* amorphous Si3N4 with 4.3 NH2 and 4.3 NH per nm², (2,4-dimethylpentadienyl)(ethylcyclopentadienyl)ruthenium adsorbed on a full inhibitor layer of acetylacetone (enol) (bound by Hacac + NH2* → C5H7O2* + NH3; 3.4 per nm²), less one molecule per cell,, 1.16 nm² cell: r2SCAN+rVV10 (remark: crowded by its periodic images; one patch of a glass that a learned potential made; the slab has a lower form) shortest distance from the molecule's H to an inhibitor's O 2.40 Å, height of the precursor's Ru relative to the undisturbed layer's topmost non-H atom 1.1 Å, total Bader charge of the adsorbed molecule 0.02 e
* amorphous SiO2 with 4.1 OH per nm², bis(tert-butylimido)bis(dimethylamido)molybdenum adsorbed on a full inhibitor layer of trimethoxy(propyl)silane (bound by Si(nPr)(OMe)3 + H* → SiC5H13O2* + CH4O; 2.8 per nm²), less one molecule per cell,, 1.45 nm² cell: r2SCAN+rVV10 (remark: one patch of a glass that a learned potential made; the slab has a lower form) shortest distance from the molecule's H to an inhibitor's O 2.38 Å, height of the precursor's Mo relative to the undisturbed layer's topmost non-H atom 0.1 Å, total Bader charge of the adsorbed molecule 0.03 e